Computed values

CuGeP2 (I-42d) by HSE -> average DOS within approximately ±0.2 eV of the Fermi level 0.443 states/eV per atom
AlInP2 (Cm) by GGA-PBEsol -> arithmetic mean of the Voigt and Reuss shear moduli 37.24 GPa, VRH Young's modulus 96.06 GPa, highest Gamma-point phonon wavenumber of the calculated cell 420.5 cm^-1, energy of mixing ΔE_mix (reference states: InP and AlP, both in space group P63mc) 15.09 meV per atom, νH 0.290, Vickers hardness HV from an empirical formula 5.623 GPa